DFT results

| crystal | space group | system | functional | result |
|---|---|---|---|---|
| Zr2SnPt | Amm2 | superlattice with a 3 + 3 repeat | HSE12s | theoretical bandgap energy 0.0 eV |
| Hf2MnIr | Fm-3m | - | PBEsol | heat of formation -0.7 eV atom⁻¹ |